Computed values

Formula & Case & Method & Remark & Arrhenius activation energy of the surface reaction starting from the adsorbed state at 250 °C [eV] & log10 of the forward rate constant from the adsorbed state (s⁻¹) at 250 °C & log10 k$_{r}$ (reverse reaction, k$_{r}$ in s⁻¹) at 250 °C & log10 of the fraction of impinging molecules that react at 250 °C \\
\hline
methylated amorphous SiO2 (a model of SiOCH), with 2.8 Si-CH3 and 1.4 OH per nm² & reaction O-H* + MoOF4 → O-MoOF3* + HF, 1.45 nm² cell, gas at 10 Pa & transition-state theory on optB88-vdW//r2SCAN+rVV10 & r2SCAN+rVV10 missed its lab check on sticking probabilities; one patch of a glass that a learned potential made; the slab may have a lower form & 0.71 & 5.6 & 8.4 & -4.1 \\